According to r2SCAN with HSE06 band edges, a substitutional N impurity at the C site in rhombohedral tetraboron carbide [No. 166] (6c (0, 0, 0.11)) has a unpaired electrons (charge +1) of 0.00 and a unpaired electrons (charge 0) of 1. At the r2SCAN with HSE06 band edges level, Cl vacancy in La(CN2)Cl [P21/m] shows a unpaired electrons (charge +1) of 0.00, a unpaired electrons (charge 0) of 1 and a unpaired electrons (charge -1) of 0.00. At the r2SCAN+rVV10 with HSE06 band edges level, antisite Al on the Li sublattice in monoclinic LiAl(NH2)4 (lithium aluminum amide) [No. 14] (remark: further charges may be stable) shows a unpaired electrons (charge +2) of 0.00, a unpaired electrons (charge +1) of 1 and a unpaired electrons (charge 0) of 0.00. At the r2SCAN+rVV10 with HSE06 band edges level, a native I interstitial in orthorhombic PbIBr (lead bromoiodide) [No. 62] (remark: further charges may be stable) shows a unpaired electrons (charge +3) of 0.00, a unpaired electrons (charge +2) of 1, a unpaired electrons (charge +1) of 0.00 and a unpaired electrons (charge -1) of 0.00. At the r2SCAN+rVV10 with HSE06 band edges level, H at an interstitial site in 3R-moly disulfide shows a unpaired electrons (charge +1) of 0.00, a unpaired electrons (charge 0) of 1 and a unpaired electrons (charge -1) of 0.00. At the r2SCAN with HSE06 band edges level, a substitutional Eu impurity at the Hg site in orthorhombic HgBeS2 [No. 33] shows a unpaired electrons (charge +1) of 6 and a unpaired electrons (charge 0) of 7. According to r2SCAN+rVV10 with HSE06 band edges, antisite Se on the Zn sublattice in monoclinic Zn3TeSe2 [No. 9] (4a position with (x, y, z) = (0.03, 0.41, 0.02)) has a unpaired electrons (charge +2) of 0.00, a unpaired electrons (charge +1) of 1, a unpaired electrons (charge 0) of 0.00, a unpaired electrons (charge -1) of 1 and a unpaired electrons (charge -2) of 0.00. According to r2SCAN with HSE06 band edges, O vacancy in Sr8PtSi2O14 [C2] (site 4c at 0.04 0.5 0.76) (remark: further charges may be stable) has a unpaired electrons (charge +1) of 1 and a unpaired electrons (charge 0) of 0.00. According to r2SCAN+rVV10 with HSE06 band edges, a substitutional Sb impurity at the Te site in monoclinic Nb2SiTe4 [No. 14] (Wyckoff 4e, x = 0.44, y = 0.02, z = 0.62) has a unpaired electrons (charge 0) of 1 and a unpaired electrons (charge -1) of 0.00. According to r2SCAN with HSE06 band edges, a native Y interstitial in CaFe2O4-type strontium yttrate (remark: further charges may be stable) has a unpaired electrons (charge +3) of 0.00, a unpaired electrons (charge +2) of 1 and a unpaired electrons (charge 0) of 1. At the r2SCAN with HSE06 band edges level, a substitutional Cl impurity at the O site in monoclinic SrGa2O4 (strontium gallate) [No. 14] (Wyckoff 4e, x = 0.19, y = 0.72, z = 0.42) (remark: further charges may be stable) shows a unpaired electrons (charge +1) of 0.00 and a unpaired electrons (charge 0) of 1. At the r2SCAN with HSE06 band edges level, Mg on Al's site in SrAl2O4 [P21] (site 2a at 0.29 0.66 0.81) shows a unpaired electrons (charge 0) of 1 and a unpaired electrons (charge -1) of 0.00. At the r2SCAN with HSE06 band edges level, antisite Sn on the Zn sublattice in stannite-type copper zinc tin sulphide (remark: further charges may be stable) shows a unpaired electrons (charge +2) of 0.00, a unpaired electrons (charge +1) of 1 and a unpaired electrons (charge 0) of 0.00. At the r2SCAN with HSE06 band edges level, a substitutional Sb impurity at the Sn site in perovskite calcium metastannate (remark: further charges may be stable) shows a unpaired electrons (charge +1) of 0.00 and a unpaired electrons (charge 0) of 1. According to r2SCAN+rVV10 with HSE06 band edges, In on Cd's site in CuCdAlTe3 [Cm] has a unpaired electrons (charge +1) of 0.00, a unpaired electrons (charge 0) of 1 and a unpaired electrons (charge -1) of 0.00. At the r2SCAN with HSE06 band edges level, a substitutional N impurity at the O site in rhombohedral Ba3W2O9 [No. 167] (at (-0.0, 0.16, 0.09), Wyckoff 36f) (remark: further charges may be stable) shows a unpaired electrons (charge +3) of 2, a unpaired electrons (charge +1) of 0.00 and a unpaired electrons (charge -1) of 0.00. At the r2SCAN+rVV10 with HSE06 band edges level, Cr on Te's site in TeO2 [C2/c] shows a unpaired electrons (charge +1) of 1, a unpaired electrons (charge 0) of 2, a unpaired electrons (charge -1) of 3 and a unpaired electrons (charge -3) of 3. According to r2SCAN with HSE06 band edges, a substitutional Cr impurity at the Be site in chalcopyrite BeSiAs2 [No. 122] has a unpaired electrons (charge +1) of 3, a unpaired electrons (charge 0) of 4 and a unpaired electrons (charge -1) of 5. At the r2SCAN with HSE06 band edges level, a substitutional Mo impurity at the vanadium site in orthorhombic Ba2VN3 [No. 64] (remark: further charges may be stable) shows a unpaired electrons (charge +1) of 0.00 and a unpaired electrons (charge 0) of 1. At the r2SCAN with HSE06 band edges level, a substitutional N impurity at the O site in rhombohedral Tm6UO12 [No. 148] (at (0.03, 0.2, 0.89), Wyckoff 18f) (remark: further charges may be stable) shows a unpaired electrons (charge +3) of 0.00, a unpaired electrons (charge +2) of 1, a unpaired electrons (charge 0) of 1 and a unpaired electrons (charge -1) of 0.00. According to r2SCAN+rVV10 with HSE06 band edges, antisite Nb on the Cu sublattice in tetragonal AgCu2NbSe4 [No. 111] has a unpaired electrons (charge +2) of 0.00, a unpaired electrons (charge +1) of 1 and a unpaired electrons (charge -1) of 1. At the r2SCAN+rVV10 with HSE06 band edges level, a substitutional Al impurity at the Ti site in monoclinic RbTi2Br9 [No. 13] (remark: further charges may be stable) shows a unpaired electrons (charge 0) of 1 and a unpaired electrons (charge -1) of 0.00. According to r2SCAN with HSE06 band edges, interstitial La in SrLa2O4 [Fd-3m] (remark: further charges may be stable) has a unpaired electrons (charge +3) of 0.00 and a unpaired electrons (charge +2) of 1. At the r2SCAN with HSE06 band edges level, an O vacancy in rhombohedral MgCdO2 [No. 166] (remark: further charges may be stable) shows a unpaired electrons (charge +2) of 0.00, a unpaired electrons (charge +1) of 1 and a unpaired electrons (charge 0) of 0.00.